MoSSe [P3m1, trigonal], Fe substituting for Mo (Fe_Mo) (next to 3 S and 3 Se), substitution level 1/12 by r2SCAN+D3(BJ) → cell parameter a 3.238 Å, lattice parameter c 18.91 Å, average distance from the dopant site to its 6 nearest neighbors 2.406 Å, relative change in volume per atom -0.100 %
YPd₂Ge₂(100) slab [I4/mmm, tetragonal], film 4.2 angstroms in thickness by r2SCAN → work function Φ 4.52 eV
Sn₂PtS₆ [R-3, rhombohedral] by r2SCAN+rVV10 → effective mass of electrons 0.90 mₑ
LiScPdSn [F-43m, cubic] by r2SCAN → formation energy from the elements -0.84 eV/atom
Sc₃AgAl₃Ge₂ [P-62m, hexagonal] by r2SCAN → volume per atom 18.0 Å^3/atom
PdNiIn₄ [Fmmm, orthorhombic], neutral Pd vacancy (V_Pd), simulation box of 24 atoms by HISS → near-Fermi-level density of states (DOS, window half-width ≈ 0.4 eV) 0.328 states/eV per atom
La₂PdNi₃Ga₄ [P-4m2, tetragonal], neutral Ni-on-La antisite (Ni_La), simulation box of 30 atoms by r2SCAN → near-Fermi-level density of states (DOS, window half-width ≈ 0.4 eV) 0.646 states/eV per atom
ordered Sn₀.₁₂₅Si₀.₈₇₅C [C2, monoclinic], neutral C vacancy (V_C) (site 3 of 4), 48-atom simulation cell, with respect to the elemental phases by r2SCAN (remark: doubtful: the run may have ended in a false, metastable or unconverged electronic or spin state) → formation enthalpy 4.94 eV
NbOBr₂ [P-1, triclinic], freestanding sheet, 1 monolayer by r2SCAN → effective mass of electrons 0.64 mₑ
KSn₂I₅ [Fmmm, orthorhombic], Ag substituting for Sn (Ag_Sn), substitution level 1/8 by r2SCAN → ΔE_sub 1.44 eV
MnPtNi₂N [P4/mmm, tetragonal] by PBEsol+DMFT → maximum long-time d-shell magnetic moment in the paramagnetic phase 3.512 μB, maximum short-time (τ = 0) d-shell moment 3.689 μB
Sr₂Zn₃Ga₄Ge [P-4m2, tetragonal], neutral Sr-on-Zn antisite (Sr_Zn) (4-fold site), 30-atom simulation cell, with respect to the elemental phases by r2SCAN → formation enthalpy 1.10 eV
W4Mo [I4/m], neutral W vacancy, 25-atom cell by r2SCAN+SOC → near-Fermi-level density of states (DOS, window half-width ≈ 0.4 eV) 0.477 states/eV per atom
MnFe2Al [I4/mmm] by LDA → maximum local spin moment 2.006 μB
NbO₂ [P-1, triclinic] by HSE06 → calculated VBM–CBM gap 0.00 eV; vs observed: NbO2 (I41/a): band gap 0.88 eV
CuTeSe(001) slab [P2₁3, cubic], film 12.6 angstroms in thickness by r2SCAN → near-Fermi-level density of states (DOS, window half-width ≈ 0.2 eV) 0.639 states/eV per atom